crystal; symmetry; case; method; result
Ca3MgTe4; P-43m; -; GGA-PBEsol; static dielectric constant κ 6.9
HfGaAl2; Fmmm; -; r²SCAN; mean atomic volume 17.0 Å³/atom
rhombohedral Mg2Ni3Si; R-3m; -; mBEEF; mean atomic volume 12.8 Å³/atom
cubic NbTa2; Fd-3m; at the lattice parameters of ZrTa2; SCAN; density of states N(E) averaged over approximately EF ± 0.2 eV 1.317 states/eV per atom